DFT results

Crystal  Symmetry  System  Functional  Remark  Result
WTlOBr4  C2/m  neutral O vacancy, supercell size: 28 atoms, reference: pure elements  rVV10  -  defect formation enthalpy ΔH_f 5.6 eV
Ta4Ru3Al intermetallic  P4/mmm  (110) facet, slab thickness = 10.6 Å  DFT-HSE06  -  average DOS within approximately ±0.2 eV of the Fermi level 0.363 states/eV per atom
TiTaGe  I4/mmm  (001) surface, 21.2 Å film  DFT-r2SCAN  -  average nearest-neighbor distance 2.656 angstrom; extent of the slab's atomic coordinates along the surface normal 18.61 angstrom; min. internuclear distance 2.613 angstrom
Nb2CSSe  -  neutral S vacancy in a sheet, 35-site supercell  r²SCAN+rVV10+SOC  -  average DOS within approximately ±0.4 eV of the Fermi level 0.290 states/eV per atom
Ti2Te  I4/mmm  neutral Te vacancy, 27-atom cell  DFT (LDA)  -  average DOS within approximately ±0.4 eV of the Fermi level 1.127 states/eV per atom
sodium strontium lanthanum fluoride NaSrLaF6  P3  O atom occupying a F lattice site (next to 8 F, 1 La, 1 Na and 2 Sr), O doping level: 5.56%  DD-r²SCANH  -  calculated E_LUMO − E_HOMO 7.591 eV; total spin magnetic moment of the cell 1 μ_B; largest atomic spin magnetic moment 0.928 μ_B
cesium potassium iridium fluoride Cs2KIrF6  Fm-3m  -  r²SCAN+SOC  -  formation energy per atom -2.6 eV/atom
lead(II) zirconate (PbZrO3)  Imma  Au atom occupying a Pb lattice site, substituted fraction x = 1/8  r²SCAN+rVV10  doubtful: the moment doesn't fit the electron count, so bands are partly filled on this k-mesh  total spin magnetic moment of the cell 0.843 μ_B; largest atomic spin magnetic moment 0.210 μ_B
cesium platinum nickel selenide Cs2Pt2NiSe4  Fmmm  neutral Cu at an interstitial site, supercell size: 36 atoms, reference: pure elements  r²SCAN+rVV10  doubtful: it includes the strain energy of another functional's geometry  defect formation enthalpy ΔH_f 2.1 eV
AgSnMnTe3  P21/m  (001) surface, 9.3 Å film  DFT-PBEsol  -  surface formation energy 0.2 J/m2
Si6CSn4Ge  P1  As atom occupying a Sn lattice site (site 2 of 4), substituted fraction x = 1/12  DFT-PBEsol  -  average DOS within approximately ±0.4 eV of the Fermi level 0.162 states/eV per atom
palladium phosphide Pd2P  P31m  Cu atom occupying a Pd lattice site (11-fold site), substituted fraction x = 1/18  HISS  -  average DOS within approximately ±0.4 eV of the Fermi level 0.332 states/eV per atom
Cs3La3TeS5  Cm  -  PET-OMAD-S (machine-learned potential)  -  formation energy per atom -1.7 eV/atom
PdIn2 intermetallic  Fm-3m  -  MACE-MPA-0 (machine-learned potential)  -  v_L (polycrystal) 3.439 km s⁻¹; v_t (polycrystal) 1.661 km s⁻¹; Debye temperature (elastic) 196.4 K
cesium lead bromide Cs2PbBr4  C2/m  (100) facet, slab thickness = 18.7 Å  DFT-HSE06  -  conduction band minimum below the vacuum level 2.2 eV
uranium difluoride dioxide (UO2F2)  R-3m  free-standing 2D crystal, N = 4 layers  r²SCAN+D3(BJ)  -  valence band maximum below the vacuum level 9.1 eV